Q: What does optB88-vdW give for YB6 (Pm-3m)?
A: The mean density of states in a window of roughly ±0.4 eV centred on E_F is 0.123 states/eV per atom.

Q: What does PBEsol give for ScInGaN3 (P3m1)?
A: The theoretical smallest valence-to-conduction band gap at the same k-point is 1.748 eV.

Q: What does r2SCAN give for Ca_La in tetragonal LaBC (I4mm, tetragonal) (sublattice concentration 1/8)?
A: The substitution energy is 1.63 eV.

Task: estimate the PBEsol result for a (11-20)-oriented surface of delafossite AgInO2 (R-3m, rhombohedral) (film 8.2 angstroms in thickness).
Answer: surface energy σ 0.96 J m⁻²